DFT results

Calculations on the band of the symmetric C-H stretch of CH3 bonded to N (2 modes per cell) at the reacting site after the step SiMe3(NMe2) → SiMe3* + NMe2* on bare α-quartz SiO2(0001), closed by siloxane bridges (1.4 nm² cell) with DFT-PBEsol (remark: such values missed their lab check in r2SCAN+rVV10; the product may have lower forms) yield a mean harmonic wavenumber weighted by IR intensity of 2902 cm^-1.